Calculated properties

r2SCAN+rVV10 gives Ti substituting for Cr in Zr2CrZn (P4/mmm) (1 in 8) (remark: doubtful) a substitution energy E_sub of -2.31 eV.
EAM (force field) predicts that Zr4CoPt (I422) has an average volume per atom of 19.6 Å³ per atom.
HSE06 hybrid DFT gives a (11-20)-oriented surface of GaZnTa4C2 (P-6m2) (6.2 Å slab) (remark: doubtful: it includes the strain energy of another functional's geometry) a surface energy of 2.83 J/m².
HSE03+SOC gives a (010)-oriented surface of Zn2PbCs2S4 (C2/m) (4.0 Å slab) an EA of 2.14 eV.
HSE06 hybrid DFT gives Ag25Ge2 (I4/mmm) (intermediate pair configuration) (remark: doubtful) a DOS near EF (about ±0.4 eV) of 0.217 states/eV per atom.
DFT-LDA gives a neutral Mg-on-Bi antisite defect in a sheet of BiZnMg (24-atom simulation cell) (remark: doubtful) a work function Φ of 4.08 eV.
r2SCAN+SOC gives a (101)-oriented surface of SnBa4P (P4/mmm) (4.6 Å slab) a work function Φ of 1.95 eV.
HSE06 hybrid DFT predicts that substitutional O on the N site (next to 4 Sc and 2 Zr) in ZrSc3N4 (Cmmm) (substitution level 1/16) has a substitution energy E_sub of -1.94 eV.
r2SCAN meta-GGA gives the (10-10) surface of La3CoGa3Ge2 (P-62m) (12.4 Å film) a magnetic moment per atom of 0.09 μ_B/atom.
r2SCAN meta-GGA gives a neutral Sn-on-Au antisite in SrAu4Sn (F-43m) (24-atom cell) an average outward relaxation of the first-neighbor shell around the defect of 0.011 Å and a maximum change in position of a host atom of 0.097 Å.
DFT (PBEsol) predicts that a (11-20)-oriented surface of BiInTi4N2 (P-6m2) (6.4 Å slab) has a DOS near EF (about ±0.2 eV) of 0.702 states/eV per atom.
GAM predicts that the (11-20) surface of CoPdSi4 (R-3m) (5.8 Å film) (remark: doubtful: the cell's symmetry or starting geometry may have kept it from a lower structure) has a DOS near EF (about ±0.2 eV) of 0.520 states/eV per atom.
HSEsol predicts that substitutional Pt on the Ni site (6-fold site) in ordered Ba0.5Ca0.5Ni2Ge (P-6m2) (substitution level 1/16) has a DOS near EF (about ±0.4 eV) of 0.428 states/eV per atom.
r2SCAN meta-GGA gives a neutral Ca-on-Se antisite defect (next to 3 Ca, 2 Sr and 1 Y) in YCa2SrSe4 (P2/m) (32-atom simulation cell) an average outward relaxation of the first-neighbor shell around the defect of 0.173 Å and a maximum change in position of a host atom of 0.611 Å.
DFT (PBEsol) predicts that the (10-10) surface of Mg3La3PdAu2 (P-62m) (20.1 Å film) has a surface energy of 1.10 J/m².
EAM (force field) predicts that a (110)-oriented surface of PdPt2 (I4/mmm) (5.9 Å slab) has a surface energy of 2.07 J/m².